Within PBE0-D3(BJ)/SMD//B3LYP-D4, aqueous-phase Si–Cl scission of Si(OH)3-Cl by the OH⁻ ion (direct reaction in 1 M etchant without forming an adduct, 3 extra explicit solvent waters) (remark: this method missed its lab check; the change with temperature is unreliable) is found to have a log10 of the Eyring rate per bond in s⁻¹ (80 °C, 1 mol/L of etchant) of 6.2.
Within HSE, BaPd4B (space group Pnma) (r2SCAN structure, axes b < a < c) is found to have a mean Fermi velocity of 5.85 ×10⁵ m/s.
Within r2SCAN on r2SCAN+rVV10 geometries, reacted HBr (split into Br (on Ga) and H (on As)) on bare GaAs(110) (coverage 0.74 per nm²) (remark: other products may be lower) is found to have a shift of the vacuum level by the adsorbate (relative to the adsorbate-free surface) of 0.30 eV.
the reaction Al(acac)(CH3)* → Al(acac)* + CH3* on Al-terminated θ-CuAl2(001) (acac: acetylacetonate) was studied in harmonic transition-state theory on rev-vdW-DF2 (remark: this method missed its lab check on barriers), where its log10 of the forward rate constant in s⁻¹ (200 °C) equals -1.1, its log10 of the forward rate constant in s⁻¹ (300 °C) equals 1.5 and its log10 of the forward rate constant in s⁻¹ (400 °C) equals 3.4.
The etch step (*CH2)2(*O)SiF + HF(g) → (*CH2)2SiF2 + *OH (HF breaking the Si-O back bond; CH2 in place of two of the site's O neighbours) on (101) surface of α-cristobalite SiO2 with a single-silanol density of 4.9 nm⁻² (simulation cell of 1.63 nm²) was studied in HSE06-D3(BJ)//r2SCAN+rVV10 with a CCSD(T) cluster correction (remark: r2SCAN+rVV10 missed its lab check on barriers), where its activation barrier (from the adsorbed state) equals 1.97 eV, its transition-state energy (relative to the separated reactants) equals 1.36 eV and its reverse barrier equals 1.40 eV.
Within ωB97M-V//ωB97X-D3(BJ), gaseous RuO2Br2 (name: dibromodioxoruthenium) is found to have a ground-state spin multiplicity of 1.
substitutional Cu on Si sites at the (112)[1-10] symmetric tilt grain boundary of C11b-WSi2 (Si-site substitution at the loosest site, GB area per solute 0.82 nm²) was studied in r²SCAN (remark: not checked against measurements), where its segregation energy from a substitutional site in bulk WSi2 (negative if bound) equals -0.21 eV.
a neutral Xe atom interacting with a neutral Ba atom in vacuum (zero of energy at infinitely separated atoms, lowest electronic state obtained) was studied in scalar-relativistic LDA (remark: not checked against measurements), where its interaction energy (0.35 Å apart) equals 10604.5 eV, its interaction energy (0.4 Å apart) equals 7339.6 eV, its interaction energy (0.45 Å apart) equals 5248.9 eV, its interaction energy (0.5 Å apart) equals 3814.7 eV, its interaction energy (0.6 Å apart) equals 2090.5 eV and its interaction energy (0.7 Å apart) equals 1271.9 eV.
Within scalar-relativistic r2SCAN, a neutral Sr atom interacting with a neutral Pt atom in vacuum (lowest-energy spin-unrestricted solution found) is found to have an expectation value of S² (1.4 Å apart) of 0.00, an expectation value of S² (1.5 Å apart) of 0.00, an expectation value of S² (1.6 Å apart) of 0.00, an expectation value of S² (1.8 Å apart) of 0.00, an expectation value of S² (2 Å apart) of 0.00 and an expectation value of S² (2.2 Å apart) of 0.00.
Within LAK on r2SCAN geometries, an O atom (bonded to 4 In at 2.14 to 2.27 Å) in a-InGaZnO4 obtained at a quenching rate of 3 K ps⁻¹ (undefected host, quenched structure no. 1) (remark: such values missed their lab check; a learned potential made the glass; the sign means little, as η is near 1) is found to have a quadrupole coupling C_Q of ¹⁷O of 2.41 MHz.
H at an interstitial site neighboring an O self-interstitial in monoclinic hafnium oxide (charge +1, on the O site with 3 Hf at 2.04 to 2.14 Å, atom: O with 1 O at 1.50 Å and 3 Hf at 2.20 to 2.21 Å, bonded to the defect's own O) was studied in r²SCAN, where its Bader charge of O (ground state) equals -0.71 e and its change in the Bader charge of O (from the perfect crystal) equals 0.58 e.
A surface Co atom (bonded to 9 Co, and to O and C of the adsorbate; 0.1 Å above the adsorbate-free surface's top heavy atom; one of 2 alike) beside reacted W(CO)6 (split into C5O5W (on Co) and CO (on Co)) on pristine Co(0001) (surface coverage 1.19 nm⁻²) was studied in r2SCAN on r2SCAN+rVV10 geometries (remark: other products may be lower), where its Bader charge of Co (ground state) equals 0.17 e, its Bader charge of Co (with the core hole, counting its charge) equals 0.05 e, its local spin moment of Co (ground state) equals 1.84 μB and its local spin moment of Co (with the core hole) equals 0.51 μB.
a Si dangling bond (backed by three C) with N in place of the Si near the interface of Al2O3 on 4H-SiC(0001) (0.9 Å deep in 4H-SiC, interface 1, Si-face (0001) 4H-SiC/Al2O3) was studied in HSE (remark: one site in one model; not checked against measurements), where its passivation reaction energy (negative if exothermic) exchanging atoms with N2 molecules and Si (Fermi level at mid-gap of 4H-SiC) equals 3.06 eV.
the bond-breaking step that turns adsorbed Co(C2H5)Cl into adsorbed Co(C2H4)Cl plus hydrogen adatom on Al/Co-terminated CoAl(110) was studied in harmonic transition-state theory on r2SCAN+rVV10//rev-vdW-DF2 (remark: the same calculation in rev-vdW-DF2 missed its lab check on barriers; the energy of spin polarization is rev-vdW-DF2's; the program warned about an electronic state; may be too high, as its change with spin is borrowed; the barrier may be too low, as DFT didn't follow the whole path; the slab's lower magnetic state isn't used), where its log10 of the forward rate constant in s⁻¹ (200 °C) equals 10.7, its log10 of the forward rate constant in s⁻¹ (300 °C) equals 10.8, its log10 of the forward rate constant in s⁻¹ (400 °C) equals 10.9 and its log10 of the backward rate constant in s⁻¹ (300 °C, per site at unit coverages) equals 2.5.
Cl2/Ir(111), clean surface (coverage 0.98 per nm², reacted: split into 2 × Cl (on Ir), 1 Cl-Cl bond opened) was studied in r2SCAN+rVV10 (remark: this method missed its lab check), where its reactive adsorption energy from the gas (negative if exothermic) equals -3.85 eV.
O in fcc Rh (at the Σ3 (112)[1-10] STGB) (interstitial dopant, areal concentration 2.83×10¹⁸ m⁻²) was studied in r2SCAN + Landauer transport (remark: this method missed its lab check on pure metals' clean boundaries; the solute changed the boundary's structure; the functionals differ widely on the added resistance; may not be converged), where its specific resistance added to the clean boundary's equals 0.033 fΩ m², its specific resistance equals 0.400 fΩ m², its mean electron reflection probability equals 48.1 % and its Landauer conductance per area equals 1.201 ×10¹⁵ S/m².
A substitutional O impurity in Ge (germanium) (charge state -2, O relaxed off-center, resembling an interstitial–vacancy pair) was studied in HSE (remark: rough, as its electronic state depends on the k-points; rough, as it relaxed to another structure than r2SCAN's; that move may be an artifact of one k-point), where its distance from O to Ge (the 2 nearest Ge among the neighbors of O and of its starting site) equals 1.84 Å, its distance from O to Ge (the 3rd nearest Ge among the neighbors of O and of its starting site) equals 2.88 Å, its distance from O to Ge (the 4th to 5th nearest Ge among the neighbors of O and of its starting site) equals 3.10 Å and its distance from O to Ge (the 6th nearest Ge among the neighbors of O and of its starting site) equals 3.16 Å.
Within HSE06 on r2SCAN+rVV10 geometries, a 5-layer stack of WS2 in AbA CaC AcA CaC AcA stacking (atomic planes listed from the bottom, A/B/C for anions and a/b/c for cations) (remark: not checked against measurements) is found to have a valence band maximum relative to the vacuum above (at Γ) of -5.532 eV, a share of the valence band maximum on layer 1 from the bottom of 8 %, a share of the valence band maximum on layer 2 from the bottom of 29 %, a share of the valence band maximum on layer 3 from the bottom of 36 %, a share of the valence band maximum on layer 4 from the bottom of 22 % and a share of the valence band maximum on layer 5 from the bottom of 5 %.
Within ωB97M-V//PBE0-D3(BJ), gaseous ReEt(CO)5 is found to have a ground-state spin multiplicity of 1.
the aqueous cleavage of the Si-O bond of SiH2(SiH3)-OH (a cluster model of silicon) by HF with H3O⁺ (reactants plus 3 explicit H2O, preformed etchant complex conc. 1 M, associative mechanism) was studied in ωB97M-V/SMD//B3LYP-D4 (remark: this method missed its lab check; no saddle was found, so a constrained structure stands in for it), where its electronic energy of the second transition state relative to the separated reactants (Si-O breaks) equals -43.3 kJ/mol.
Within r²SCAN, an extra Ru atom in amorphous Ta39Al14N47 (relaxed from the largest voids, mean over sites) (remark: this method missed its lab check; a learned potential made the glass; single hops understate the barrier to diffusion) is found to have a barrier of the easiest single hop of 1.20 eV and a solution energy at the easiest hop's saddle (against bulk Ru) of 2.79 eV.
the gas-phase dissociative electron attachment e⁻ + GeCl2(NHMe2) → GeCl2⁻ + HNMe2 was studied in B2GP-PLYP-D3(BJ)//ωB97X-D3(BJ) (remark: not checked against measurements), where its thermochemical threshold energy at 0 K equals -0.21 eV.
Within HSE06 on r2SCAN geometries, an O atom (bonded to 3 In and 1 Zn; 3.14 Å from the defect) at an O vacancy holding two H (charge +2; as one H on metal and a hydroxyl; the missing O was bonded to 3 In; nearest metals In at 2.0 Å, In at 2.2 Å, In at 2.2 Å, Ga at 3.0 Å and Zn at 3.1 Å) in a-InGaZnO (In:Ga:Zn = 4:2:3) (remark: such values missed their lab check; a learned potential made the glass) is found to have a quadrupole coupling C_Q of ¹⁷O of -3.95 MHz.
Within GGA-PBEsol, BaSnO3 perovskite ((001) film at +2% biaxial strain, space group Fmmm, pseudocubic axes a ≤ b) (remark: the same calculation in PBEsol on the r2SCAN+rVV10 structure missed its lab check; its symmetry isn't settled; the gap is narrow, which makes responses unsure) is found to have an optical permittivity along a of 5.24, an optical permittivity along b of 5.27 and an optical permittivity along c of 5.18.